Computed values

- WC (10-10)/PdF₄ (010) stack: r2SCAN+rVV10 shortest nearest-neighbor distance across the interface 1.37 Å, interfacial dipole shift -4.81 eV
- crystalline IrMo/a-HfSiO₄ interface, interfacial oxygen 7 nm⁻²: r2SCAN with HSE06 band edges (remark: a learned potential made the glass; doubtful) hole injection barrier 3.265 eV
- AuPb₂/AlGaAs₂ (110) interface: r2SCAN with HSE06 band edges (remark: this method failed its lab check) electron injection barrier 1.08 eV, hole injection barrier 0.66 eV
- Pm-3m ThTe(110) on P-1 Mg2V2O7(001): r2SCAN+rVV10 shortest nearest-neighbor distance across the interface 2.07 Å, interfacial dipole shift -1.68 eV